- Bi3GaSe6 (P21/m, No. 11): r2SCAN+rVV10 density 6.71 g/cm³, energy above competing phases 57 meV/atom, cohesive energy 3.13 eV/atom
- bromellite (beryllium monoxide): r2SCAN+rVV10 density 3.04 g/cm³, energy above competing phases -2988 meV/atom, cohesive energy 6.39 eV/atom [observed: density 3.017 g/cm³ (bromellite, wurtzite type), cohesive energy 6.07 eV per atom (atomization enthalpy at 298 K, from measured heats, thermochemical cycle)]
- BPdSc (Fmmm, No. 69): r2SCAN density 6.73 g/cm³, energy above competing phases 89 meV/atom, cohesive energy 5.59 eV/atom, states at Fermi level 0.30 per eV per atom
- Ag3GaO4Pd (P21/m, No. 11), no spin: r2SCAN density 7.98 g/cm³, cohesive energy 3.79 eV/atom, states at Fermi level 0.055 per eV per atom
- Ge2VZr (P4/nmm, No. 129): r2SCAN density 7.02 g/cm³, energy above competing phases 44 meV/atom, cohesive energy 5.15 eV/atom, states at Fermi level 0.31 per eV per atom
- MgMnSe6Ta2 (P1, No. 1): r2SCAN+rVV10 density 6.95 g/cm³, energy above competing phases 48 meV/atom, cohesive energy 4.81 eV/atom, states at Fermi level 0.30 per eV per atom
- Mn4GaGe3 (R3): r2SCAN density 7.28 g/cm³, cohesive energy 3.51 eV/atom, states at Fermi level 0.559 per eV per atom
- Al2Nb6O11 (C2/m, No. 12), no spin: r2SCAN+U density 5.80 g/cm³
- MnScN2 (Pmmn): r2SCAN density 5.12 g/cm³, energy above competing phases 54 meV/atom, cohesive energy 5.54 eV/atom
- CsCl-type InRh: r2SCAN density 10.97 g/cm³, energy above competing phases -45 meV/atom, states at Fermi level 0.65 per eV per atom
- Bi2MoO5 (P21/c, No. 14): r2SCAN+rVV10 density 8.41 g/cm³, energy above competing phases 71 meV/atom, cohesive energy 4.82 eV/atom, states at Fermi level 0.15 per eV per atom
- AsBrHg3Se4 (P63mc, No. 186): r2SCAN+rVV10 density 7.22 g/cm³, energy above competing phases -6 meV/atom, cohesive energy 2.25 eV/atom
- CdCu2O2 (P-4c2, No. 116): r2SCAN+rVV10 density 6.45 g/cm³, energy above competing phases 161 meV/atom, cohesive energy 3.74 eV/atom
- TiAl (Pmma): r2SCAN density 3.84 g/cm³, cohesive energy 4.56 eV/atom, states at Fermi level 0.474 per eV per atom [observed: TiAl (L1_0, P4/mmm): cohesive energy 4.51 eV per atom; TiAl (γ, P4/mmm): density 3.83 g/cm³]
- aluminium orthophosphate (Fddd, No. 70): r2SCAN density 1.62 g/cm³, energy above competing phases 22 meV/atom, cohesive energy 5.90 eV/atom [observed: AlPO4 (berlinite (trigonal), P3121): density 2.62 g/cm³ (from lattice parameters)]
- Cu5NiPd2 (I4/mmm, No. 139): r2SCAN density 9.99 g/cm³, energy above competing phases 45 meV/atom, cohesive energy 4.09 eV/atom, states at Fermi level 0.50 per eV per atom
- F6SeZn (P63mc, No. 186): r2SCAN+rVV10 density 4.15 g/cm³, energy above competing phases 83 meV/atom, cohesive energy 3.26 eV/atom
- Fe2Na4O12OsRu (P-1, No. 2): r2SCAN+U density 5.28 g/cm³, energy above competing phases 57 meV/atom, states at Fermi level 0.26 per eV per atom
- magnesium metaborate (I-4, No. 82): r2SCAN density 3.16 g/cm³, energy above competing phases 50 meV/atom, cohesive energy 6.35 eV/atom
- BiF6Mn (P21, No. 4): r2SCAN+U+rVV10 density 6.04 g/cm³, energy above competing phases 43 meV/atom
- F2MoO4Ti (P21/m, No. 11): r2SCAN+rVV10 density 4.27 g/cm³, energy above competing phases 34 meV/atom, cohesive energy 5.82 eV/atom
- NiV2 (Cmmm, No. 65): r2SCAN density 7.28 g/cm³, cohesive energy 4.85 eV/atom, states at Fermi level 0.836 per eV per atom
- bismuth diselenide (C2/m, No. 12): r2SCAN+D4 density 6.67 g/cm³, energy above competing phases 37 meV/atom
- CuS4SbTi (Imma, No. 74): r2SCAN+rVV10 density 4.35 g/cm³, energy above competing phases 22 meV/atom, cohesive energy 4.28 eV/atom, states at Fermi level 0.14 per eV per atom